dehydrated amorphous SiO2 with strained, exposed Si sites and 1.4 free OH/nm², C atom (in C5H9O2; bonded to 4 C) of reacted tBuCOOH (split into C5H9O2 (on Si) and H (on O)), coverage 0.69 per nm² by PBEsol ΔSCF on r2SCAN+rVV10 geometries (remark: not checked against measurements; one small patch, and a learned potential made the glass; the surface is metastable, as it has a lower form; other products may be lower) → core-level C 1s binding-energy shift (relative to C bonded to 4 C in gaseous tBuCOOH) 0.03 eV
a-HfO2 (6.7 OH/nm²), C atom (bonded to 3 H and Si; one of 3 alike) of intact adsorbed SiMe3(NMe2), coverage 0.84 per nm² by r2SCAN ΔSCF on r2SCAN+rVV10 geometries (remark: not checked against measurements; one small patch, and a learned potential made the glass) → C 1s CLS (reference: C bonded to 3 H and 1 Si in gaseous TMSDMA) -0.64 eV, initial-state C 1s CLS (ref.: C bonded to 3 H and Si in gas-phase DMATMS) 0.29 eV, C 1s XPS shift, final-state part (ref. C bonded to 3 H and 1 Si in SiMe3(NMe2) gas) -0.93 eV
clean Ru(0001), C atom (in C6H5S; bonded to H and 2 C) of reacted PhSH (split into C6H5S (on Ru) and H (on Ru)), coverage 0.99 per nm² by PBEsol ΔSCF on r2SCAN+rVV10 geometries (remark: not checked against measurements; other products may be lower) → core-level C 1s binding-energy shift (relative to C bonded to H and 2 C in gaseous PhSH, 1.39 and 1.40 Å from its heavy neighbours, after adding the adsorbate-free surface's work function) -0.58 eV
clean Mo(110), C atom (bonded to 3 H and C; C-C 1.52 Å) of intact adsorbed ZnEt2, coverage 0.89 per nm² by RPBE ΔSCF on r2SCAN+rVV10 geometries (remark: not checked against measurements; at best metastable, as a reacted form is lower) → ΔE_B(C 1s) relative to C bonded to 3 H and C in ZnEt2(g), after adding the adsorbate-free surface's work function Φ -1.38 eV
clean amorphous Al2O3 surface, C atom (in C2H6Al; bonded to 3 H and Al) of reacted AlMe2Cl (split into C2H6Al (on Al and O) and Cl (on Al)), coverage 0.90 per nm² by r2SCAN ΔSCF on r2SCAN+rVV10 geometries (remark: not checked against measurements; one small patch, and a learned potential made the glass; other products may be lower) → C 1s CLS (reference: C bonded to 3 H and Al in AlMe2Cl gas) -0.32 eV, initial-state part of the C 1s shift (relative to C bonded to 3 H and Al in gaseous AlMe2Cl) 0.39 eV, final-state (screening) part of the C 1s shift (relative to C bonded to 3 H and Al in gaseous AlMe2Cl) -0.71 eV